Crystal & Symmetry & Theory & Result \\
\hline
HfNb$_2$P & Cmcm, no. 63 & the Boltzmann equation for a metal (on r²SCAN's electron-phonon coupling, with PBEsol's spin-orbit correction) & mean free path of electrons at 300 K in r2SCAN, with any correction for spin-orbit coupling 9.3 nm; phonon-limited resistivity at 300 K 21.61 μΩ cm; resistivity at 300 K of a square wire 8 nm wide in r2SCAN, with any correction for spin-orbit coupling 39.1 μΩ cm; Drude lifetime of the electrons at 300 K in r2SCAN, with any correction for spin-orbit coupling 16.9 fs; ratio of the highest to the lowest resistivity by direction in r2SCAN, with any correction for spin-orbit coupling 1.41; phonon-limited resistivity at 300 K along the best direction in r2SCAN, with any correction for spin-orbit coupling 17.79 μΩ cm \\
Ti$_3$ON$_3$ & I$\bar{4}$3m, no. 217 & phonons alone in r²SCAN, at 300 K & mean free path of electrons at 300 K in r2SCAN, with any correction for spin-orbit coupling 2.8 nm; phonon-limited resistivity at 300 K in r2SCAN, with any correction for spin-orbit coupling 140.20 μΩ cm \\
HfTi2C & Cmmm & the Boltzmann equation for a metal (on r²SCAN's electron-phonon coupling, with PBEsol's spin-orbit correction) & mean free path of electrons at 300 K in r2SCAN, with any correction for spin-orbit coupling 4.3 nm; phonon-limited resistivity at 300 K in r2SCAN, with any correction for spin-orbit coupling 32.21 μΩ cm; resistivity at 300 K of a square wire 8 nm wide in r2SCAN, with any correction for spin-orbit coupling 40.5 μΩ cm; Drude lifetime of the electrons at 300 K in r2SCAN, with any correction for spin-orbit coupling 10.6 fs; ratio of the highest to the lowest resistivity by direction 1.48; phonon-limited resistivity at 300 K along the best direction 28.74 μΩ cm \\
Hf6CoSb2 & P-62m & the Boltzmann equation for a metal (on r²SCAN's electron-phonon coupling, with PBEsol's spin-orbit correction) & mean free path of electrons at 300 K in r2SCAN, with any correction for spin-orbit coupling 3.3 nm; phonon-limited resistivity at 300 K in r2SCAN, with any correction for spin-orbit coupling 61.17 μΩ cm; resistivity at 300 K of a square wire 8 nm wide in r2SCAN, with any correction for spin-orbit coupling 28.5 μΩ cm; Drude lifetime of the electrons at 300 K 7.39 fs; ratio of the highest to the lowest resistivity by direction in r2SCAN, with any correction for spin-orbit coupling 7.60; phonon-limited resistivity at 300 K along the best direction in r2SCAN, with any correction for spin-orbit coupling 25.76 μΩ cm \\
TbS & Fm$\bar{3}$m, no. 225 & phonons alone in r²SCAN, at 300 K & mean free path of electrons at 300 K in r2SCAN, with any correction for spin-orbit coupling 4.7 nm; phonon-limited resistivity at 300 K in r2SCAN, with any correction for spin-orbit coupling 21.86 μΩ cm \\
TaV2C2 & R-3m & the Boltzmann equation for a metal (on r²SCAN's electron-phonon coupling, with PBEsol's spin-orbit correction) & mean free path of electrons at 300 K in r2SCAN, with any correction for spin-orbit coupling 6.3 nm; phonon-limited resistivity at 300 K in r2SCAN, with any correction for spin-orbit coupling 17.64 μΩ cm; resistivity at 300 K of a square wire 8 nm wide in r2SCAN, with any correction for spin-orbit coupling 30.7 μΩ cm; Drude lifetime of the electrons at 300 K in r2SCAN, with any correction for spin-orbit coupling 12.1 fs; ratio of the highest to the lowest resistivity by direction in r2SCAN, with any correction for spin-orbit coupling 1.12; phonon-limited resistivity at 300 K along the best direction in r2SCAN, with any correction for spin-orbit coupling 16.39 μΩ cm \\
Ta$_3$Al$_2$C & P4$_1$32, no. 213 & the Boltzmann equation for a metal (on r²SCAN's electron-phonon coupling, with PBEsol's spin-orbit correction) & mean free path of electrons at 300 K in r2SCAN, with any correction for spin-orbit coupling 4.6 nm; phonon-limited resistivity at 300 K in r2SCAN, with any correction for spin-orbit coupling 96.33 μΩ cm; resistivity at 300 K of a square wire 8 nm wide in r2SCAN, with any correction for spin-orbit coupling 152.6 μΩ cm; Drude lifetime of the electrons at 300 K 13.6 fs; ratio of the highest to the lowest resistivity by direction in r2SCAN, with any correction for spin-orbit coupling 1.00; phonon-limited resistivity at 300 K along the best direction in r2SCAN, with any correction for spin-orbit coupling 96.33 μΩ cm \\
SrAg4Si2 & Cmmm & phonons alone in r²SCAN, at 300 K & mean free path of electrons at 300 K in r2SCAN, with any correction for spin-orbit coupling 9.6 nm; phonon-limited resistivity at 300 K 14.47 μΩ cm \\
CaIrSn$_2$ & Cmcm, no. 63 & the Boltzmann equation for a metal (on r²SCAN's electron-phonon coupling, with PBEsol's spin-orbit correction) & mean free path of electrons at 300 K in r2SCAN, with any correction for spin-orbit coupling 8.4 nm; phonon-limited resistivity at 300 K in r2SCAN, with any correction for spin-orbit coupling 27.26 μΩ cm; resistivity at 300 K of a square wire 8 nm wide in r2SCAN, with any correction for spin-orbit coupling 32.6 μΩ cm; Drude lifetime of the electrons at 300 K 12.9 fs; ratio of the highest to the lowest resistivity by direction in r2SCAN, with any correction for spin-orbit coupling 2.29; phonon-limited resistivity at 300 K along the best direction in r2SCAN, with any correction for spin-orbit coupling 18.54 μΩ cm \\
Ta$_2$V$_3$Si & P6$_3$/mmc, no. 194 & the Boltzmann equation for a metal (on r²SCAN's electron-phonon coupling, with PBEsol's spin-orbit correction) & mean free path of electrons at 300 K in r2SCAN, with any correction for spin-orbit coupling 1.8 nm; phonon-limited resistivity at 300 K in r2SCAN, with any correction for spin-orbit coupling 87.55 μΩ cm; resistivity at 300 K of a square wire 8 nm wide in r2SCAN, with any correction for spin-orbit coupling 72.7 μΩ cm; Drude lifetime of the electrons at 300 K in r2SCAN, with any correction for spin-orbit coupling 5.4 fs; ratio of the highest to the lowest resistivity by direction 1.68; phonon-limited resistivity at 300 K along the best direction 63.84 μΩ cm \\
Y$_2$Mg$_3$In$_3$ & Pmmm, no. 47 & phonons alone in r²SCAN, at 300 K & mean free path of electrons at 300 K in r2SCAN, with any correction for spin-orbit coupling 11.3 nm; phonon-limited resistivity at 300 K 17.24 μΩ cm \\
HfBeSi & P6$_3$/mmc, no. 194 & the Boltzmann equation for a metal (on r²SCAN's electron-phonon coupling, with PBEsol's spin-orbit correction) & mean free path of electrons at 300 K in r2SCAN, with any correction for spin-orbit coupling 30.3 nm; phonon-limited resistivity at 300 K in r2SCAN, with any correction for spin-orbit coupling 20.41 μΩ cm; resistivity at 300 K of a square wire 8 nm wide in r2SCAN, with any correction for spin-orbit coupling 65.2 μΩ cm; Drude lifetime of the electrons at 300 K in r2SCAN, with any correction for spin-orbit coupling 58.9 fs; ratio of the highest to the lowest resistivity by direction 1.27; phonon-limited resistivity at 300 K along the best direction 17.50 μΩ cm \\